First-principles data

According to PET-OMAD-S (machine-learned potential), ordered Ba$_{0.5}$Sr$_{0.5}$CuZn (space group #164) has a Hill-averaged shear modulus G$_H$ of 15.78 GPa, a Hill Young's modulus E$_H$ of 42.06 GPa, an elastic stiffness c11 of 74.43 GPa, an elastic stiffness c12 of 33.94 GPa, an elastic stiffness c13 of 31.17 GPa and an elastic stiffness c33 of 46.79 GPa.
At the PET-OMAD-S (machine-learned potential) level, ordered YP$_{0.25}$Sb$_{0.75}$ (space group #65) shows a Hill-averaged shear modulus G$_H$ of 38.06 GPa, a Hill Young's modulus E$_H$ of 96.31 GPa, an isotropic Poisson ratio (VRH) of 0.265, a polycrystalline longitudinal sound velocity of 4.527 km/s, an isotropic aggregate V$_S$ of 2.558 km/s and a Debye temperature (elastic) of 282.9 K.
At the SevenNet-l3i5 (machine-learned potential) level, Al$_4$InAuY (space group #123) shows a Hill-averaged shear modulus G$_H$ of 21.70 GPa, a Hill Young's modulus E$_H$ of 59.62 GPa, an elastic stiffness c11 of 121.1 GPa, an elastic stiffness c12 of 58.65 GPa, an elastic stiffness c13 of 62.33 GPa and an elastic stiffness c33 of 100.4 GPa.
According to PET-OMAD-S (machine-learned potential), WV$_4$C$_4$ (space group #87) has a Hill-averaged shear modulus G$_H$ of 130.3 GPa, a Hill Young's modulus E$_H$ of 334.9 GPa, an elastic stiffness c11 of 462.4 GPa, an elastic stiffness c12 of 149.0 GPa, an elastic stiffness c13 of 143.8 GPa and an elastic stiffness c33 of 545.6 GPa.
According to PET-OMat-S (machine-learned potential), TlMgGaCl6 (space group P312) has a Hill-averaged shear modulus G$_H$ of 8.47 GPa, a Hill Young's modulus E$_H$ of 22.25 GPa, an elastic stiffness c11 of 41.79 GPa, an elastic stiffness c12 of 18.69 GPa, an elastic stiffness c13 of 11.90 GPa and an elastic stiffness c33 of 22.27 GPa.
At the PET-OMat-S (machine-learned potential) level, AuZnSr$_4$ (space group #123) shows a Hill-averaged shear modulus G$_H$ of 4.70 GPa, a Hill Young's modulus E$_H$ of 12.98 GPa, an elastic stiffness c11 of 25.33 GPa, an elastic stiffness c12 of 21.67 GPa, an elastic stiffness c13 of 8.14 GPa and an elastic stiffness c33 of 36.84 GPa.
According to PET-OMAD-S (machine-learned potential), Ga$_2$Mg$_2$BaLi$_2$ (space group #166) has a Hill-averaged shear modulus G$_H$ of 16.16 GPa, a Hill Young's modulus E$_H$ of 40.87 GPa, an elastic stiffness c11 of 54.46 GPa, an elastic stiffness c12 of 19.76 GPa, an elastic stiffness c13 of 13.36 GPa and an elastic stiffness c33 of 59.03 GPa.
At the PET-OMAD-S (machine-learned potential) level, AuNa$_5$O$_2$Te (space group #123) shows a Hill-averaged shear modulus G$_H$ of 13.70 GPa, a Hill Young's modulus E$_H$ of 36.10 GPa, an elastic stiffness c11 of 58.18 GPa, an elastic stiffness c12 of 12.77 GPa, an elastic stiffness c13 of 21.68 GPa and an elastic stiffness c33 of 71.65 GPa.
According to LDA, Sb$_2$BiPTe$_2$Se$_4$ (space group #8) has a Hill-averaged shear modulus G$_H$ of 20.67 GPa, a Hill Young's modulus E$_H$ of 51.25 GPa, a highest phonon frequency at q = 0 for the cell used in the calculation of 322.2 cm-1 and an isotropic Poisson ratio (VRH) of 0.240.
According to MACE-MPA-0 (machine-learned potential), Hf$_2$NSe (space group #160) has a Hill-averaged shear modulus G$_H$ of 86.52 GPa, a Hill Young's modulus E$_H$ of 221.6 GPa, an elastic stiffness c11 of 270.0 GPa, an elastic stiffness c12 of 103.8 GPa, an elastic stiffness c13 of 114.3 GPa and an elastic stiffness c33 of 315.2 GPa.
According to MACE-MPA-0 (machine-learned potential), TiNbN (space group #157) has a Hill-averaged shear modulus G$_H$ of 97.34 GPa, a Hill Young's modulus E$_H$ of 256.8 GPa, an elastic stiffness c11 of 385.0 GPa, an elastic stiffness c12 of 162.6 GPa, an elastic stiffness c13 of 167.1 GPa and an elastic stiffness c33 of 366.0 GPa.
According to MACE-MPA-0 (machine-learned potential), ordered Sn$_{0.4}$Ge$_{0.3}$Si$_{0.3}$ (space group #44) has a Hill-averaged shear modulus G$_H$ of 21.72 GPa, a Hill Young's modulus E$_H$ of 58.08 GPa, an isotropic Poisson ratio (VRH) of 0.337, a H$_V$ (empirical estimate) of 3.280 GPa, a polycrystalline longitudinal sound velocity of 4.279 km/s and an isotropic aggregate V$_S$ of 2.121 km/s.
According to PET-OMat-S (machine-learned potential), TiCu$_2$STe$_2$ (space group #12) has a Hill-averaged shear modulus G$_H$ of 22.56 GPa, a Hill Young's modulus E$_H$ of 57.44 GPa, an isotropic Poisson ratio (VRH) of 0.273, a polycrystalline longitudinal sound velocity of 3.538 km/s, an isotropic aggregate V$_S$ of 1.976 km/s and a Debye temperature (elastic) of 233.2 K.
At the PBEsol level, ordered Li$_{0.5}$K$_{0.5}$AlS$_2$ (space group #82) shows a Hill-averaged shear modulus G$_H$ of 14.67 GPa, a Hill Young's modulus E$_H$ of 38.33 GPa, an elastic stiffness c11 of 76.58 GPa, an elastic stiffness c12 of 25.85 GPa and an elastic stiffness c13 of 26.48 GPa.
At the PET-OMat-S (machine-learned potential) level, Au$_2$V$_5$Zr (space group #115) shows a Hill-averaged shear modulus G$_H$ of 48.73 GPa, a Hill Young's modulus E$_H$ of 132.2 GPa, a highest phonon frequency at q = 0 for the cell used in the calculation of 295.2 cm-1, a mixing energy relative to V$_3$Au and Zr$_3$Au in the Pm$\bar{3}$n structure of 71.92 meV/atom, an isotropic Poisson ratio (VRH) of 0.357 and a polycrystalline longitudinal sound velocity of 4.716 km/s.
According to EAM (force field), AuPd$_5$ (space group #123) has a Hill-averaged shear modulus G$_H$ of 43.93 GPa, a Hill Young's modulus E$_H$ of 122.2 GPa, an elastic stiffness c11 of 258.8 GPa, an elastic stiffness c12 of 131.6 GPa, an elastic stiffness c13 of 170.6 GPa and an elastic stiffness c33 of 220.1 GPa.